ZnCdPbF6 (space group P-31c, No. 163) was studied in r²SCAN, where its electrons per atom (filled shells, Zn 3d) equals 10, its band centre from the valence band top (filled shells, Zn 3d) equals -3.43 eV, its electrons per atom (filled shells, F 2p) equals 5.7 and its band centre from the valence band top (filled shells, F 2p) equals -2.99 eV. Within HSE, C9H6BrClO (space group P2_1/c, No. 14) is found to have a calculated least direct gap of 3.74 eV and a calculated band gap with spin-orbit coupling of 3.70 eV. Within HSE, PbBiInO6 (space group P42nm) is found to have a calculated least direct gap of 0.59 eV, a calculated band gap with spin-orbit coupling of 0.64 eV and a calculated least direct gap with spin-orbit coupling of 0.64 eV. AlMgSc2 (space group P4/mmm, No. 123) was studied in r²SCAN, where its formation energy equals -0.3 eV/atom. Within r²SCAN, La2Pd5Pt (space group Pbam) is found to have an electrons per atom (filled shells, La 5d) of 2.2, a band centre from the Fermi level (filled shells, La 5d) of -3.05 eV, an electrons per atom (filled shells, La 4f) of 0.3, a band centre from the Fermi level (filled shells, La 4f) of -2.42 eV, an electrons per atom (filled shells, Pd 4d) of 9.3 and a band centre from the Fermi level (filled shells, Pd 4d) of -2.64 eV. ZnCu2GeTe2S2 (space group C2, No. 5) was studied in r²SCAN, where its shear modulus equals 30.9 GPa, its Young's modulus equals 80.1 GPa, its Poisson ratio equals 0.30, its density equals 5.39 g/cm³, its hydrostatic bulk modulus equals 66.2 GPa and its universal anisotropy index equals 0.80. Ga5Ag3La2 (space group Ibam, No. 72) was studied in r²SCAN, where its absorption of a small sphere in water (400 to 700 nm) equals 17 μm²/μm³ and its absorption of a small sphere in water (700 to 1350 nm) equals 6.2 μm²/μm³. Within r²SCAN, Dy4Si3S12 (space group P21/c) is found to have a mean Bader basin volume (Dy) of 16.1 Å³, a mean Bader basin volume (Si) of 5.3 Å³ and a mean Bader basin volume (S) of 29.5 Å³.